First-principles data

crystal, symmetry, theory, result, experiment
monoclinic Cr3O10V2, "P21, #4", r2SCAN+U, mass per unit volume 4.72 g/cm3; formation energy with respect to competing phases 33 meV atom⁻¹, -
orthorhombic HfO3Rb2, "Cmc21, #36", r2SCAN+rVV10, mass per unit volume 4.87 g/cm3; cohesive energy of the solid 5.45 eV per atom, -
orthorhombic Ba3O11Tc2Ti2, "Cmm2, #35", r²SCAN, mass per unit volume 6.36 g/cm3; formation energy with respect to competing phases 32 meV atom⁻¹; cohesive energy of the solid 6.11 eV per atom, -
monoclinic H7NSi2, "P21, #4", r2SCAN+D4, mass per unit volume 1.15 g/cm3; formation energy with respect to competing phases 67 meV atom⁻¹, -
monoclinic O6RaSrTh2, "P21/m, #11", r²SCAN, mass per unit volume 8.05 g/cm3; formation energy with respect to competing phases 59 meV atom⁻¹; cohesive energy of the solid 6.80 eV per atom, -
ScMn2B2, I4/mmm, r²SCAN, mass per unit volume 5.33 g/cm3; formation energy with respect to competing phases 53 meV atom⁻¹; cohesive energy of the solid 5.06 eV per atom; density of states at the Fermi energy 0.39 per eV per atom, -
monoclinic Au2H7K, "C2, #5", r²SCAN, mass per unit volume 4.52 g/cm3; formation energy with respect to competing phases 188 meV atom⁻¹; cohesive energy of the solid 2.34 eV per atom, -
LuUAs2, R-3m, r²SCAN, mass per unit volume 9.69 g/cm3; formation energy with respect to competing phases -5 meV atom⁻¹; cohesive energy of the solid 5.34 eV per atom; density of states at the Fermi energy 0.26 per eV per atom, -
trigonal Mn3O8, "P-3, #147", r2SCAN+U, mass per unit volume 3.34 g/cm3; formation energy with respect to competing phases 371 meV atom⁻¹; density of states at the Fermi energy 0.15 per eV per atom, -
LiSrNbS4, I-4, GGA-PBE, mass per unit volume 2.96 g/cm3; formation energy with respect to competing phases 57 meV atom⁻¹; cohesive energy of the solid 4.55 eV per atom, -
Tl5Mo6Te8, Pm, r²SCAN, mass per unit volume 7.29 g/cm3; formation energy with respect to competing phases 30 meV atom⁻¹; cohesive energy of the solid 3.60 eV per atom; density of states at the Fermi energy 0.21 per eV per atom, -
monoclinic niobium pentaiodide (NbI5), "C2/m, #12", optB86b-vdW, mass per unit volume 5.23 g/cm3, NbI5 (phase not stated): density 5.32 g/cm³